{"compound": "3C-SiC", "space_group": "F-43m", "system": "Pb on C's site, charge +3, 3 unpaired electrons, no free-carrier scattering, 1e20 defects/cm³", "method": "r²SCAN + T-matrix and Boltzmann transport", "remark": "this method missed its lab check on dopants that give free carriers; the defect's scattering is probably a little low; leaves out scattering by the defect's spin or reorientation", "defect contribution to the mean phonon scattering rate at 2 THz [ns⁻¹]": 25, "defect contribution to the mean phonon scattering rate at 3 THz [ns⁻¹]": 140, "defect contribution to the mean phonon scattering rate at 4 THz [ns⁻¹]": 32, "defect contribution to the mean phonon scattering rate at 6 THz [ns⁻¹]": 44, "defect contribution to the mean phonon scattering rate at 8 THz [ns⁻¹]": 150, "defect contribution to the mean phonon scattering rate at 12 THz [ns⁻¹]": 160}
{"compound": "ZnInGaO4", "space_group": "R3m", "system": "vanadium-for-In substitution, ordered structure, charge state +1, 1 unpaired electron, free-carrier scattering neglected, defect concentration 1 × 10²⁰ cm⁻³", "method": "PBEsol (partly with r²SCAN force constants) + T-matrix and Boltzmann transport", "remark": "the same calculation in r2SCAN missed its lab check on dopants that give free carriers; the defect's scattering is probably a little low; leaves out scattering by the defect's spin or reorientation; the change in the bonds probably reaches beyond the atoms calculated; the real, disordered material conducts heat much less well; sensitive to a small gap between the defect's levels", "defect contribution to the mean phonon scattering rate at 0.5 THz [ns⁻¹]": 0.026, "defect contribution to the mean phonon scattering rate at 1 THz [ns⁻¹]": 0.41, "defect contribution to the mean phonon scattering rate at 1.5 THz [ns⁻¹]": 2.3, "defect contribution to the mean phonon scattering rate at 2 THz [ns⁻¹]": 15, "defect contribution to the mean phonon scattering rate at 3 THz [ns⁻¹]": 40, "defect contribution to the mean phonon scattering rate at 4 THz [ns⁻¹]": 54}
{"compound": "ZnTe", "space_group": "F-43m", "system": "O-for-Te substitution, neutral charge state, relaxed off-site O, defect density 1e20 cm^-3", "method": "HSE06 (partly with r²SCAN force constants) + T-matrix and Boltzmann transport", "remark": "the same calculation in r2SCAN missed its lab check", "defect contribution to the mean phonon scattering rate at 0.5 THz [ns⁻¹]": 0.44, "defect contribution to the mean phonon scattering rate at 1 THz [ns⁻¹]": 15, "defect contribution to the mean phonon scattering rate at 1.5 THz [ns⁻¹]": 47, "defect contribution to the mean phonon scattering rate at 2 THz [ns⁻¹]": 79}
{"compound": "c-BN", "system": "Cu-for-B substitution, charge state -1, 1 unpaired electron, free-carrier scattering neglected, defect concentration 1 × 10²⁰ cm⁻³", "method": "HSE06 (partly with r²SCAN force constants) + T-matrix and Boltzmann transport", "remark": "the same calculation in r2SCAN missed its lab check on dopants that give free carriers; the defect's scattering is probably a little low; leaves out scattering by the defect's spin or reorientation; rough, as its electronic state depends on the k-points; the force constants are rough", "defect contribution to the mean phonon scattering rate at 3 THz [ns⁻¹]": 1.8, "defect contribution to the mean phonon scattering rate at 4 THz [ns⁻¹]": 18, "defect contribution to the mean phonon scattering rate at 6 THz [ns⁻¹]": 210, "defect contribution to the mean phonon scattering rate at 8 THz [ns⁻¹]": 250, "defect contribution to the mean phonon scattering rate at 12 THz [ns⁻¹]": 200, "defect contribution to the mean phonon scattering rate at 16 THz [ns⁻¹]": 160}